Computed values

GW (G₀W₀@PBE) run on Ge3HfO8 (#10) finished: calculated band gap = 3.39 eV
PBE0 run on SnHfSr2O6 (#87), on the lattice of Sr2TiSnO6 finished: calculated band gap = 7.32 eV
DFT-r2SCAN run on As3GaN4 (#156) (remark: doubtful: the gap is so narrow that the bands may be crossed or inverted) finished: calculated band gap = 0.08 eV
GFN1-xTB (tight binding) run on GeSi3C3Sn (P3m1), +2% biaxial strain in the (0001) plane, other dimensions held finished: calculated band gap = 0.00 eV
DFT-PBE run on CaS (#216) finished: calculated band gap = 3.65 eV [experimental value: CaS (Fm-3m): band gap 4.4 eV (indirect)]
DFT-PBEsol run on Pb3S2Se (#164), +1.6% biaxial strain in the (0001) plane, other dimensions held (remark: doubtful: the gap is so narrow that the bands may be crossed or inverted) finished: calculated band gap = 0.06 eV
SCAN run on Zr3TiN4 (Pm-3m) finished: calculated band gap = 0.00 eV
DFT-PBEsol run on CoPdLa2Si4 (#38), at 8 GPa finished: calculated band gap = 0.00 eV
HSE06@PBE run on InF3 (#167) finished: calculated band gap = 6.36 eV [experimental value: band gap 8.2 eV]
TPSS run on zinc-blende GaP (F-43m) finished: calculated band gap = 1.67 eV [experimental value: band gap 2.24 eV (300 K)]
HSE06@PBE run on zinc-blende AlP (#216) finished: calculated band gap = 2.31 eV [experimental value: band gap 2.45 eV (300 K, indirect)]
DFT-PBEsol run on LiSbS2 (#166), +2% uniaxial strain along [11-20], other dimensions held finished: calculated band gap = 0.83 eV
DFT-PBE run on CdMnSe2 (R3m) (remark: doubtful: the gap is so narrow that the bands may be crossed or inverted) finished: calculated band gap = 0.09 eV
GLLB-SC run on ordered AgCl0.5Br0.5 (#166) finished: calculated band gap = 2.04 eV
DFT-HSE06 run on InSc5N6 (#164) finished: calculated band gap = 1.28 eV
DFT (LDA) run on Cu (Fm-3m), at 4 GPa finished: calculated band gap = 0.00 eV [experimental value: Cu (Fm-3m) at ambient pressure: band gap 0 eV (a metal, no gap)]